Computed values

formula, case, functional, remark, "dopant solution energy (source: hexagonal La2O3, sink: monoclinic ZrO2) [eV per La]"
"slab model of the monoclinic ZrO2 (001) surface (P21/c, free-standing, 6 cation layers)", "2×1 cell, bare, doped with 2 La for Zr and 1 O vacancy per 54 Å² cell, dopants in the second cation layer", one-shot HSE06 on r²SCAN+rVV10 orbitals and geometries, not checked against measurements; includes a lasting rearrangement of the host, -0.283